DFT results

PBEsol predicts that Ti2Ga (Cmcm) (+4.5% shear strain between [001] and [100]) has an energy difference ΔE with respect to the unstrained lattice of 8.369 meV per atom and a shear stress τ of 3.653 GPa.
PBEsol predicts that SrPb2SnTe3S (Pm) (-1% uniaxial strain along [100]) has an energy difference ΔE with respect to the unstrained lattice of 0.359 meV per atom and a uniaxial stress σ (positive in tension) of -0.344 GPa.
vdW-DF2 gives rhombohedral BiSe<sub>3</sub>Sn (R-3, No. 148) (+1.6% isotropic strain within the (0001) plane) an energy difference ΔE with respect to the unstrained lattice of 3.264 meV per atom and an average in-plane stress (σ<sub>xx</sub> + σ<sub>yy</sub>)/2 (tensile > 0) of 0.972 GPa.
HSE06 gives Ba3Cu6SiGe2 (C2/m) (+2.25% biaxial strain in the (001) plane) (remark: doubtful) an energy difference ΔE with respect to the unstrained lattice of 10.59 meV per atom.
GFN1-xTB (tight binding) predicts that trigonal CV<sub>2</sub> (P-3m1, No. 164) (ε<sub>biax</sub> = +2% in the (11-20) plane, all other strains zero) has an energy difference ΔE with respect to the unstrained lattice of 13.64 meV per atom and an average in-plane stress (σ<sub>xx</sub> + σ<sub>yy</sub>)/2 (tensile > 0) of 5.366 GPa.
r2SCAN gives GaAlBi2 (#25) (-3% biaxial strain in the (001) plane) (remark: doubtful) an energy difference ΔE with respect to the unstrained lattice of 12.99 meV per atom.
r2SCAN+D3(BJ) gives monoclinic benzene (C<sub>6</sub>H<sub>6</sub>) (+3% isotropic strain within the (001) plane) an energy difference ΔE with respect to the unstrained lattice of 0.609 meV per atom and an average in-plane stress (σ<sub>xx</sub> + σ<sub>yy</sub>)/2 (tensile > 0) of 0.346 GPa.
PET-MAD-S 1.6 (machine-learned potential) predicts that Ru4NiAl5 (C2/m) (+1.5% uniaxial strain along [010]) has an energy difference ΔE with respect to the unstrained lattice of 2.599 meV per atom and a uniaxial stress σ (positive in tension) of 4.366 GPa.
PET-OMat-S (machine-learned potential) predicts that rhombohedral Al<sub>2</sub>In<sub>3</sub>P<sub>2</sub>Sb<sub>3</sub> (R3m, No. 160) (-1.2% [1-100] uniaxial strain) has an energy difference ΔE with respect to the unstrained lattice of 0.837 meV per atom and a uniaxial stress σ (positive in tension) of -0.771 GPa.
SevenNet-l3i5 (machine-learned potential) predicts that monoclinic Ba<sub>3</sub>Sn<sub>4</sub>Zn<sub>2</sub> (C2/m, No. 12) (-1% isotropic strain within the (001) plane) has an energy difference ΔE with respect to the unstrained lattice of 1.192 meV per atom and an average in-plane stress (σ<sub>xx</sub> + σ<sub>yy</sub>)/2 (tensile > 0) of -0.594 GPa.
r2SCAN gives monoclinic scandium orthotantalate (P2<sub>1</sub>, No. 4) (under +4.5% shear between [100] and [010]) an energy difference ΔE with respect to the unstrained lattice of 9.991 meV per atom and a shear stress τ of 6.428 GPa.
rev-vdW-DF2 gives γ-SeO2 (Pmc21) (-3% biaxial strain in the (001) plane, other dimensions held) an energy difference ΔE with respect to the unstrained lattice of 9.364 meV per atom and an average in-plane stress (σ<sub>xx</sub> + σ<sub>yy</sub>)/2 (tensile > 0) of -3.369 GPa.